Simulation summary

We ran DFT (r2SCAN) on an In atom (bonded to 4 O; to 5 O without the defect; 3.23 Å from the defect) at an O vacancy (charge +2; the missing O was bonded to 1 In, 1 Ga and 1 Zn; nearest metals Zn at 2.3 Å, Zn at 2.8 Å, Ga at 3.0 Å, Ga at 3.0 Å and In at 3.2 Å) in amorphous InGaZnO4 (cooled at 3 K/ps) (remark: not checked against measurements; a learned potential made the glass; without the cell's charged background, about 0.2 eV higher per unit of positive charge; with the core hole its sign may differ) and found that its initial-state indium 1s core-electron binding energy minus its mean value in the film without defects is 1.00 eV and its ΔEB(In 1s, initial state) with respect to the same site in the defect-free cell is 0.57 eV. When an In atom (neighbours O at 2.09, 2.13, 2.19, 2.20 and 2.28 Å; H at 2.00 Å; nearest metal Zn at 2.82 Å; 2.0 Å from the defect) at interstitial H (charge -1; as H on metal; nearest metals In at 2.0 Å, In at 2.1 Å, Zn at 2.4 Å, Zn at 2.6 Å and Zn at 2.7 Å) in a-InZnO (In:Zn = 1:3) is calculated with DFT (r2SCAN) (remark: not checked against measurements; a learned potential made the glass; usually not the lowest form at this charge; without the cell's charged background, about 0.2 eV higher per unit of positive charge; with the core hole its sign may differ), the initial-state indium 1s core-electron binding energy minus its mean value in the film without defects is -0.28 eV and the ΔEB(In 1s, initial state) with respect to the same site in the defect-free cell is -0.27 eV. When an In atom (bonded to 5 O; to 6 O without the defect; 2.67 Å from the defect) at an O vacancy (charge +2; the missing O was bonded to 3 In and 1 Ga; nearest metals In at 2.2 Å, Ga at 2.2 Å, In at 2.4 Å, In at 2.7 Å and Zn at 3.0 Å) in amorphous mixed oxide of indium, gallium and zinc in the atomic proportions 4:1:1 is calculated with DFT (r2SCAN) (remark: not checked against measurements; a learned potential made the glass; includes a lasting rearrangement of the glass; without the cell's charged background, about 0.2 eV higher per unit of positive charge; with the core hole its sign may differ), the initial-state indium 1s core-electron binding energy minus its mean value in the film without defects is 0.09 eV and the ΔEB(In 1s, initial state) with respect to the same site in the defect-free cell is -0.10 eV. We ran DFT (r2SCAN) on an In atom (bonded to 5 O; to 4 O without the defect; 2.84 Å from the defect) at interstitial H (charge -1; as a hydroxyl; nearest metals Zn at 2.6 Å, In at 2.7 Å, In at 2.7 Å, In at 2.8 Å and Zn at 3.0 Å) in amorphous mixed oxide of indium, gallium and zinc in the atomic proportions 2:1:2 (remark: not checked against measurements; a learned potential made the glass; metals trap two of the electrons, and in HSE06 such forms are almost never as stable as charge +1; includes a lasting rearrangement of the glass; without the cell's charged background, about 0.2 eV higher per unit of positive charge; with the core hole its sign may differ) and found that its initial-state indium 1s core-electron binding energy minus its mean value in the film without defects is -0.35 eV and its ΔEB(In 1s, initial state) with respect to the same site in the defect-free cell is -0.50 eV. We ran DFT (r2SCAN) on an In atom (bonded to 6 O; 3.56 Å from the defect) at interstitial H (charge -1; as a hydroxyl; nearest metals In at 2.7 Å, In at 2.8 Å, In at 2.8 Å, In at 2.8 Å and In at 2.9 Å) in a-InZnO (In:Zn = 5:1) (remark: not checked against measurements; a learned potential made the glass; metals trap two of the electrons, and in HSE06 such forms are almost never as stable as charge +1; includes a lasting rearrangement of the glass; without the cell's charged background, about 0.2 eV higher per unit of positive charge; with the core hole its sign may differ) and found that its initial-state indium 1s core-electron binding energy minus its mean value in the film without defects is -0.09 eV and its ΔEB(In 1s, initial state) with respect to the same site in the defect-free cell is 0.07 eV. When an In atom (bonded to 6 O; to 5 O without the defect; 2.76 Å from the defect) at interstitial H (charge -1; as a hydroxyl; nearest metals Zn at 2.5 Å, Ga at 2.6 Å, In at 2.8 Å, In at 2.9 Å and In at 3.0 Å) in amorphous In-Ga-Zn oxide (In:Ga:Zn = 2:3:1) is calculated with DFT (r2SCAN) (remark: not checked against measurements; a learned potential made the glass; metals trap two of the electrons, and in HSE06 such forms are almost never as stable as charge +1; includes a lasting rearrangement of the glass; without the cell's charged background, about 0.2 eV higher per unit of positive charge; with the core hole its sign may differ), the initial-state indium 1s core-electron binding energy minus its mean value in the film without defects is -0.32 eV and the ΔEB(In 1s, initial state) with respect to the same site in the defect-free cell is -0.42 eV. We ran DFT (r2SCAN) on an In atom (bonded to 6 O; 3.50 Å from the defect) at an O vacancy holding two H (charge 0; as two H on metals; the missing O was bonded to 1 In and 3 Zn; nearest metals Zn at 1.9 Å, Zn at 1.9 Å, In at 2.1 Å, Zn at 2.2 Å and In at 3.6 Å) in amorphous mixed oxide of indium, gallium and zinc in the atomic proportions 5:1:6 (remark: not checked against measurements; a learned potential made the glass; with the core hole its sign may differ) and found that its initial-state indium 1s core-electron binding energy minus its mean value in the film without defects is 0.14 eV and its ΔEB(In 1s, initial state) with respect to the same site in the defect-free cell is 0.02 eV. We ran DFT (r2SCAN) on an In atom (bonded to 6 O; to 5 O without the defect; 2.76 Å from the defect) at interstitial H (charge -1; as a hydroxyl; nearest metals Zn at 2.3 Å, Zn at 2.5 Å, In at 2.8 Å, In at 2.8 Å and Zn at 2.9 Å) in amorphous mixed oxide of indium, gallium and zinc in the atomic proportions 3:1:2 (remark: not checked against measurements; a learned potential made the glass; it may ionize in a larger cell; metals trap two of the electrons, and in HSE06 such forms are almost never as stable as charge +1; without the cell's charged background, about 0.2 eV higher per unit of positive charge; with the core hole its sign may differ) and found that its initial-state indium 1s core-electron binding energy minus its mean value in the film without defects is 0.69 eV and its ΔEB(In 1s, initial state) with respect to the same site in the defect-free cell is 0.16 eV. When an In atom (bonded to 5 O; to 6 O without the defect; 2.06 Å from the defect) at an O vacancy (charge +2; the missing O was bonded to 3 In; nearest metals In at 2.1 Å, In at 2.1 Å, In at 2.3 Å, In at 3.5 Å and In at 3.6 Å) in amorphous In2O3 is calculated with DFT (r2SCAN) (remark: not checked against measurements; a learned potential made the glass; includes a lasting rearrangement of the glass; without the cell's charged background, about 0.2 eV higher per unit of positive charge; with the core hole its sign may differ), the initial-state indium 1s core-electron binding energy minus its mean value in the film without defects is 0.13 eV and the ΔEB(In 1s, initial state) with respect to the same site in the defect-free cell is 0.40 eV. We ran DFT (r2SCAN) on an In atom (bonded to 5 O; 2.98 Å from the defect) at interstitial H (charge +1; as a hydroxyl; nearest metals Ga at 2.4 Å, Zn at 2.5 Å, Ga at 2.9 Å, In at 3.0 Å and In at 3.0 Å) in amorphous mixed oxide of indium, gallium and zinc in the atomic proportions 1:3:2 (remark: not checked against measurements; a learned potential made the glass; without the cell's charged background, about 0.2 eV higher per unit of positive charge; with the core hole its sign may differ) and found that its initial-state indium 1s core-electron binding energy minus its mean value in the film without defects is 0.09 eV and its ΔEB(In 1s, initial state) with respect to the same site in the defect-free cell is 0.58 eV. We ran DFT (r2SCAN) on an In atom (bonded to 6 O; 3.23 Å from the defect) at an O vacancy (charge 0; the missing O was bonded to 1 In and 2 Ga; nearest metals Ga at 1.6 Å, In at 1.6 Å, Ga at 2.7 Å, Ga at 3.0 Å and In at 3.2 Å) in a-InGaO (In:Ga = 1:1) (remark: not checked against measurements; a learned potential made the glass; with the core hole its sign may differ) and found that its initial-state indium 1s core-electron binding energy minus its mean value in the film without defects is -0.10 eV and its ΔEB(In 1s, initial state) with respect to the same site in the defect-free cell is -0.01 eV. We ran DFT (r2SCAN) on an In atom (bonded to 6 O; 3.75 Å from the defect) at an O vacancy holding one H (charge +1; as H on metal; the missing O was bonded to 2 In and 1 Ga; nearest metals Ga at 1.6 Å, In at 2.2 Å, In at 2.6 Å, In at 3.2 Å and In at 3.6 Å) in amorphous mixed oxide of indium, gallium and zinc in the atomic proportions 3:1:1 (remark: not checked against measurements; a learned potential made the glass; without the cell's charged background, about 0.2 eV higher per unit of positive charge; with the core hole its sign may differ) and found that its initial-state indium 1s core-electron binding energy minus its mean value in the film without defects is 0.21 eV and its ΔEB(In 1s, initial state) with respect to the same site in the defect-free cell is -0.02 eV. We ran DFT (r2SCAN) on an In atom (bonded to 6 O; 3.85 Å from the defect) at interstitial H (charge -1; as H on metal; nearest metals In at 1.8 Å, Zn at 2.0 Å, In at 2.8 Å, In at 2.9 Å and Ga at 2.9 Å) in amorphous mixed oxide of indium, gallium and zinc in the atomic proportions 2:1:1 (remark: not checked against measurements; a learned potential made the glass; usually not the lowest form at this charge; without the cell's charged background, about 0.2 eV higher per unit of positive charge; with the core hole its sign may differ) and found that its initial-state indium 1s core-electron binding energy minus its mean value in the film without defects is -0.48 eV and its ΔEB(In 1s, initial state) with respect to the same site in the defect-free cell is -0.04 eV. We ran DFT (r2SCAN) on an In atom (bonded to 6 O; 3.54 Å from the defect) at interstitial H (charge -1; as H on metal; nearest metals Ga at 1.6 Å, Ga at 2.4 Å, Zn at 2.5 Å, Zn at 3.0 Å and In at 3.5 Å) in amorphous mixed oxide of indium, gallium and zinc in the atomic proportions 2:2:1 (remark: not checked against measurements; a learned potential made the glass; usually not the lowest form at this charge; includes a lasting rearrangement of the glass; without the cell's charged background, about 0.2 eV higher per unit of positive charge; with the core hole its sign may differ) and found that its initial-state indium 1s core-electron binding energy minus its mean value in the film without defects is -0.04 eV and its ΔEB(In 1s, initial state) with respect to the same site in the defect-free cell is 0.07 eV. We ran DFT (r2SCAN) on an In atom (bonded to 5 O; to 6 O without the defect; 2.43 Å from the defect) at an O vacancy (charge +2; the missing O was bonded to 1 In and 3 Zn; nearest metals Zn at 2.2 Å, In at 2.4 Å, Zn at 2.8 Å, Ga at 3.0 Å and Zn at 3.0 Å) in amorphous In-Ga-Zn oxide (In:Ga:Zn = 1:3:6) (remark: not checked against measurements; a learned potential made the glass; without the cell's charged background, about 0.2 eV higher per unit of positive charge; with the core hole its sign may differ) and found that its initial-state indium 1s core-electron binding energy minus its mean value in the film without defects is 0.21 eV and its ΔEB(In 1s, initial state) with respect to the same site in the defect-free cell is 0.22 eV. We ran DFT (r2SCAN) on an In atom (bonded to 6 O; 3.82 Å from the defect) at interstitial H (charge -1; as a hydroxyl; nearest metals Zn at 2.5 Å, Ga at 2.5 Å, In at 2.7 Å, In at 2.8 Å and Ga at 3.0 Å) in amorphous mixed oxide of indium, gallium and zinc in the atomic proportions 3:2:1 (remark: not checked against measurements; a learned potential made the glass; metals trap two of the electrons, and in HSE06 such forms are almost never as stable as charge +1; without the cell's charged background, about 0.2 eV higher per unit of positive charge; with the core hole its sign may differ) and found that its initial-state indium 1s core-electron binding energy minus its mean value in the film without defects is 0.06 eV and its ΔEB(In 1s, initial state) with respect to the same site in the defect-free cell is 0.04 eV. When an In atom (bonded to 5 O; 3.56 Å from the defect) at an O vacancy holding two H (charge 0; as two H on metals; the missing O was bonded to 2 In, 1 Ga and 1 Zn; nearest metals Ga at 2.2 Å, Zn at 2.2 Å, In at 2.2 Å, In at 2.3 Å and In at 3.6 Å) in amorphous mixed oxide of indium, gallium and zinc in the atomic proportions 10:1:1 is calculated with DFT (r2SCAN) (remark: not checked against measurements; a learned potential made the glass; with the core hole its sign may differ), the initial-state indium 1s core-electron binding energy minus its mean value in the film without defects is 0.01 eV and the ΔEB(In 1s, initial state) with respect to the same site in the defect-free cell is -0.15 eV. When an In atom (bonded to 5 O; 3.28 Å from the defect) at an O vacancy holding two H (charge 0; as two H on metals; the missing O was bonded to 4 Ga; nearest metals Ga at 1.6 Å, Ga at 2.1 Å, Ga at 2.3 Å, Ga at 2.3 Å and Ga at 3.2 Å) in a-InGaO (In:Ga = 1:2) is calculated with DFT (r2SCAN) (remark: not checked against measurements; a learned potential made the glass; with the core hole its sign may differ), the initial-state indium 1s core-electron binding energy minus its mean value in the film without defects is -0.19 eV and the ΔEB(In 1s, initial state) with respect to the same site in the defect-free cell is -0.18 eV. We ran DFT (r2SCAN) on an In atom (bonded to 5 O and 1 H; to 5 O without the defect; 2.20 Å from the defect) at interstitial H (charge -1; as H on metal; nearest metals In at 1.8 Å, In at 2.2 Å, In at 2.5 Å, In at 3.0 Å and In at 3.2 Å) in a-InGaO (In:Ga = 2:1) (remark: not checked against measurements; a learned potential made the glass; usually not the lowest form at this charge; includes a lasting rearrangement of the glass; without the cell's charged background, about 0.2 eV higher per unit of positive charge; with the core hole its sign may differ) and found that its initial-state indium 1s core-electron binding energy minus its mean value in the film without defects is 0.02 eV and its ΔEB(In 1s, initial state) with respect to the same site in the defect-free cell is 0.17 eV. We ran DFT (r2SCAN) on an In atom (bonded to 7 O; to 6 O without the defect; 2.81 Å from the defect) at interstitial H (charge -1; as a hydroxyl; nearest metals Zn at 2.4 Å, Zn at 2.5 Å, In at 2.5 Å, In at 2.6 Å and In at 2.7 Å) in a-InZnO (In:Zn = 1:1) (remark: not checked against measurements; a learned potential made the glass; it may ionize in a larger cell; metals trap two of the electrons, and in HSE06 such forms are almost never as stable as charge +1; includes a lasting rearrangement of the glass; without the cell's charged background, about 0.2 eV higher per unit of positive charge; with the core hole its sign may differ) and found that its initial-state indium 1s core-electron binding energy minus its mean value in the film without defects is -0.08 eV and its ΔEB(In 1s, initial state) with respect to the same site in the defect-free cell is -0.22 eV. When an In atom (bonded to 5 O and 1 H; to 6 O without the defect; 2.02 Å from the defect) at an O vacancy holding one H (charge +1; as H on metal; the missing O was bonded to 3 In and 1 Ga; nearest metals In at 2.1 Å, In at 2.4 Å, In at 2.5 Å, Ga at 3.2 Å and Ga at 3.4 Å) in a-InGaO (In:Ga = 3:1) is calculated with DFT (r2SCAN) (remark: not checked against measurements; a learned potential made the glass; includes a lasting rearrangement of the glass; without the cell's charged background, about 0.2 eV higher per unit of positive charge; with the core hole its sign may differ), the initial-state indium 1s core-electron binding energy minus its mean value in the film without defects is 0.66 eV and the ΔEB(In 1s, initial state) with respect to the same site in the defect-free cell is 0.38 eV. When an In atom (bonded to 6 O; 2.64 Å from the defect) at interstitial H (charge +1; as a hydroxyl; nearest metals Zn at 2.4 Å, In at 2.6 Å, Ga at 2.6 Å, In at 2.8 Å and In at 3.1 Å) in amorphous mixed oxide of indium, gallium and zinc in the atomic proportions 5:1:3 is calculated with DFT (r2SCAN) (remark: not checked against measurements; a learned potential made the glass; without the cell's charged background, about 0.2 eV higher per unit of positive charge; with the core hole its sign may differ), the initial-state indium 1s core-electron binding energy minus its mean value in the film without defects is -0.07 eV and the ΔEB(In 1s, initial state) with respect to the same site in the defect-free cell is 0.15 eV. When an In atom (bonded to 5 O; 3.23 Å from the defect) at an O vacancy holding one H (charge +1; as H on metal; the missing O was bonded to 3 In; nearest metals In at 2.1 Å, In at 2.2 Å, In at 2.4 Å, In at 3.1 Å and In at 3.2 Å) in amorphous mixed oxide of indium, gallium and zinc in the atomic proportions 4:2:3 is calculated with DFT (r2SCAN) (remark: not checked against measurements; a learned potential made the glass; without the cell's charged background, about 0.2 eV higher per unit of positive charge; with the core hole its sign may differ), the initial-state indium 1s core-electron binding energy minus its mean value in the film without defects is 0.08 eV and the ΔEB(In 1s, initial state) with respect to the same site in the defect-free cell is 0.13 eV. When an In atom (bonded to 6 O; 3.76 Å from the defect) at an O vacancy (charge 0; the missing O was bonded to 1 In, 2 Ga and 1 Zn; nearest metals Ga at 1.6 Å, In at 1.7 Å, Ga at 2.5 Å, Zn at 2.6 Å and In at 3.8 Å) in amorphous In-Ga-Zn oxide (In:Ga:Zn = 1:2:1) is calculated with DFT (r2SCAN) (remark: not checked against measurements; a learned potential made the glass; with the core hole its sign may differ), the initial-state indium 1s core-electron binding energy minus its mean value in the film without defects is 0.32 eV and the ΔEB(In 1s, initial state) with respect to the same site in the defect-free cell is 0.03 eV.